First-principles data

| formula | space group | system | functional | remark | result |
|---|---|---|---|---|---|
| low-density non-crystalline InGaZnO₄ (mass density 4.75 g/cm³) | - | H atom (neighbours In at 1.79 Å (which has 5 O); nearest O at 2.59 and 2.78 Å) at interstitial H (charge -1; as H on metal; nearest metals In at 1.8 Å, Ga at 2.8 Å, In at 3.1 Å, In at 3.1 Å and Zn at 3.2 Å) | LAK on r2SCAN geometries | such values missed their lab check, which had only other elements; a learned potential made the glass; usually not the lowest form at this charge | quadrupole coupling C_Q of ²H 0.048 MHz; field-gradient asymmetry η 0.08 |
| H₃PO₄-promoted Si–O bond cleavage by water in the aluminum silicate cluster Si(OH)₃-OAl(OH)₂(H₂O) in aqueous solution | - | 3 further explicit waters, etchant at 1 mol/L, associative path | ωB97M-V/C-PCM//B3LYP-D4 | this method missed its lab check; the change with temperature is unreliable; the metal has fewer neighbors than in many solids, so may react far more easily than its film; the metal may hold too few waters; forms with a further bridge, which can be much lower, were left out | log10 of the Eyring rate per bond in s⁻¹ (80 °C, 1 mol/L of etchant) 0.6; log10 of the Eyring rate per bond in s⁻¹ (160 °C, 1 mol/L of etchant) 0.5 |
| WSi₂ | I4/mmm, #139 | freestanding 0.68 nm (110) film, 3 atomic layers, with 5.6 N atoms/nm² adsorbed in an ordered layer on the top face, 300 K, current along [1-10] | PBEsol on rescaled r2SCAN geometries | not checked against measurements | ballistic conductance per width (Fermi level shifted by -0.2 eV) 5.02 G₀/nm; ballistic conductance per width (Fermi level shifted by -0.1 eV) 5.38 G₀/nm; ballistic conductance per width (Fermi level shifted by +0.1 eV) 5.78 G₀/nm; ballistic conductance per width (Fermi level shifted by +0.2 eV) 5.06 G₀/nm |
| bare ruthenium(0001) | - | reaction [C6H17N2Si]* + Ru(dmbd)(CO)3 → [C6H17N2Si]Ru(dmbd)(CO)2* + CO (Ru(dmbd)(CO)3 = tricarbonyl(2,3-dimethylbutadiene)ruthenium) at a full inhibitor layer of bis(dimethylamino)dimethylsilane (bound by SiMe2(NMe2)2 → SiC6H17N2* + ½ H2; 1.9 per nm²), 1.57 nm² cell, gas at 10 Pa | transition-state theory on r2SCAN+rVV10 | not checked against measurements; an unconfirmed saddle; with estimated vibrations | log10 of the prefactor of the reaction from the adsorbed state in s⁻¹ (250 °C) 11.7; log10 of the rate constant of the reaction from the adsorbed state in s⁻¹ (250 °C) -3.4 |
| gaseous Mo(CO)3(CNMe)⁻ | - | doublet, anion of: tricarbonyl(methyl isocyanide)molybdenum | ωB97X-D3(BJ) | - | zero-point energy 1.933 eV |
| isolated As⁰–Se⁰ atom pair | - | lowest electronic state found, relative to the separate atoms | scalar-relativistic CCSD(T) | not checked against measurements | interaction energy (0.7 Å apart) 567.8 eV; interaction energy (0.8 Å apart) 325.4 eV; interaction energy (0.9 Å apart) 196.9 eV; interaction energy (1 Å apart) 124.2 eV; interaction energy (1.1 Å apart) 80.06 eV; interaction energy (1.2 Å apart) 51.53 eV |
| transition state of the gas-phase reaction HN(CH3)2 + SiH(NH2)3 → H2 + Si(NH2)3(N(CH3)2) | - | singlet path; second reactant: a molecular model of a hydride on nitride; surface modeled: silicon nitride | ωB97X-D3(BJ) | - | magnitude of the imaginary frequency 1285 cm-1; H-Si distance (additional bond between the two reactants) 1.98 Å; H-Si Mayer bond order (additional bond between the two reactants) 0.17; total Hirshfeld charge on the first reactant's atoms 0.13 e |
| Sb-doped 3C-SiC (F-43m) with 3.12% of the Si sites substituted (1.5×10²¹ cm⁻³) | - | periodic array of neutral dopants, at the undoped r2SCAN lattice, no spin-orbit coupling | TASK on r2SCAN geometries | not checked against measurements | mean energy of the Sb s level in the conduction band (above the valence band edge) 5.11 eV; bottom of the Sb s level in the conduction band (above the valence band edge) 4.79 eV; top of the Sb s level in the conduction band (above the valence band edge) 5.40 eV; filling of the Sb s level in the conduction band 0.0 %; share on Sb of the Sb s level in the conduction band 32 % |
| gaseous RhCp(N2) | - | name: (cyclopentadienyl)(dinitrogen)rhodium | PBE0-D3(BJ)//ωB97X-D3(BJ) | not checked against measurements; a ground state's spin is unsure | vertical ionization energy 6.78 eV; adiabatic ionization energy 6.53 eV; vertical electron affinity 0.83 eV; adiabatic electron affinity 1.15 eV |
| the gas-phase ion-pair formation e⁻ + InF3(CO) → InF2(CO)⁺ + F⁻ + e⁻ | - | - | PBE0-D3(BJ)//ωB97X-D3(BJ) | not checked against measurements | thermochemical threshold energy at 0 K 9.45 eV |
| reaction SnH₃(OH)(g) + e⁻ → SnH₂(OH)⁻(g) + H(g) | - | - | B2GP-PLYP-D3(BJ)//ωB97X-D3(BJ) | not checked against measurements | thermochemical threshold energy at 0 K 1.03 eV |
| As substituting for Si at the tetragonal WSi₂(110)/Ti-terminated TiN(111) coincidence interface | - | substituting on the most open Si site, one solute atom per 0.71 nm², matched at 4:9 surface cells, rotated by 0.2°, TiN strained by 1.2% and 0.4% | DFT-r2SCAN | not checked against measurements; an idealized interface, with no sites tried inside the TiN | segregation energy from a substitutional site in bulk WSi2 (negative if bound) -0.51 eV |
| gaseous NbI5 | - | name: niobium pentaiodide | r2SCAN-D4//ωB97X-D3(BJ) | not checked against measurements; includes a large, rough spin-orbit shift | vertical ionization energy 8.19 eV |
| transition state in the aqueous cleavage of the Si-Si bond of Si(SiH3)F2-SiH3 (a cluster model of silicon) by HF | - | no further explicit waters, etchant at 1 mol/L, direct path with no adduct; at this point: Si-F forms, Si-Si breaks and H transfer | ωB97M-V/SMD//B3LYP-D4 | - | Si-Si Wiberg bond order (bond to the leaving group) 0.45; intrinsic atomic orbital charge on the central Si 1.35 e; intrinsic atomic orbital charge on the leaving Si 0.50 e; Si-F Wiberg bond order (forming bond) 0.22 |
| monoclinic (P21/c) Hf0.5Zr0.5O2 with Mn on 3.12% of the cation sites and compensating vacancies on 1.56% of the O sites | - | stress-free, one quasi-random Zr16Hf15MnO63 cell | DFT-HSE06 | not checked against measurements | calculated band gap (counting any defect levels) 4.09 eV |
| AlMe3 adsorbed on a free monolayer of MoS2, with one top S in 16 missing | - | coverage 0.72 per nm², intact | rev-vdW-DF2//r2SCAN+rVV10 | not checked against measurements; counts from the monomer, though the vapour can be largely dimers | adsorption energy (negative if bound) -0.60 eV |
| anatase TiO₂ | - | Sn-on-Ti substitution, charge +1, spin 1/2, about C2v symmetry, nucleus: Sn with 6 O at 2.00 to 2.19 Å, part of the defect, 2.19 Å from the atom with the most spin | DFT-HSE06 | - | net spin on the atom (in its Voronoi cell) -0.004 electrons; net s spin on the atom (in its PAW sphere) -0.003 electrons; net p spin on the atom (in its PAW sphere) -0.005 electrons; net d spin on the atom (in its PAW sphere) -0.001 electrons; net f spin on the atom (in its PAW sphere) 0.001 electrons |
| isolated Ge⁰–Tl⁰ atom pair | - | lowest electronic state found, classical scattering by the repulsive part of the potential, by centre-of-mass energy | scalar-relativistic ωB97M-V | not checked against measurements | momentum-transfer cross section (at 100 eV) 4.88 Å²; momentum-transfer cross section (at 300 eV) 3.19 Å²; momentum-transfer cross section (at 1000 eV) 1.81 Å²; momentum-transfer cross section (at 3000 eV) 0.998 Å² |
| one Mg atom on suspended single-layer 1H-MoSe₂ with two vertically aligned Se vacancies, one per face | - | at the transition state for passing through | r2SCAN+rVV10 | - | deformation energy of the sheet 3.57 eV |
| the gas-phase dissociation Te(vinyl)Cl⁻ → Te(vinyl) + Cl⁻ | - | - | ωB97M-V//ωB97X-D3(BJ) | not checked against measurements | dissociation energy at 0 K 0.62 eV |
| the gas-phase reaction ZrCl4 → ZrCl3 + Cl | - | - | PBE0-D3(BJ) | - | Zr-Cl distance to the leaving ligand in the reactant 2.316 Å; total Wiberg-Mayer bond order to the leaving ligand 1.06; relaxed force constant of the bond that breaks 249 N/m; Bader charge on the leaving ligand in the reactant -0.59 e; electronic dissociation energy to unrelaxed fragments 502 kJ/mol |
| ionizing electron–Cu(OH)₂ collision in the gas phase that yields the Cu(OH) cation, a neutral OH fragment and 2 free electrons | - | - | PBE0-D3(BJ)//ωB97X-D3(BJ) | not checked against measurements | thermochemical threshold energy at 0 K 12.20 eV |
| vacuum-separated ZrO₂ (101) slab containing 6 cation planes and constructed from the tetragonal structure (space group P42/nmc) | - | indexed on a 3.6 × 3.6 × 5.2 Å cell, bare, doped with 2 Gd for Zr and 1 O vacancy per 45 Å² cell, dopants in the middle layers | one-shot HSE06 on r2SCAN+rVV10 orbitals and geometries | not checked against measurements; the doped film is only metastable; the k-mesh can miss a band edge; 4f levels left out | ionisation energy (face with the higher vacuum level) 7.88 eV; ionisation energy (face with the lower vacuum level) 7.83 eV; electron affinity (face with the higher vacuum level) 2.43 eV; electron affinity (face with the lower vacuum level) 2.38 eV; calculated band gap (counting any surface states) 5.45 eV |
| fluorinated β-Ga₂O₃(010) with 11.6 F/nm² | - | top Ga atom (originally bonded to 3 F and 2 O) carrying 2 HCOO (the surface has 2 F fewer), 1.37 nm² cell | r2SCAN+rVV10 | the surface is metastable, as it has a lower form | Bader charge of the Ga atom 2.11 e; total Bader charge of the ligands -1.25 e; outward displacement of the Ga atom 0.17 Å; length of the Ga atom's shortest bond to the surface 1.87 Å; number of the Ga atom's remaining bonds to the surface 4 |